Calculated properties

| Formula | Symmetry | Method | Result |
|---|---|---|---|
| Cu5Pt | C2/m | EAM (force field) | Voigt–Reuss–Hill shear modulus 53.33 GPa; polycrystalline Young's modulus (Hill) 142.1 GPa |
| Na3F2Cl | C2/c | PET-MAD-S 1.6 (machine-learned potential) | v_t (polycrystal) 2.370 km/s; θ_D^el 313.2 K |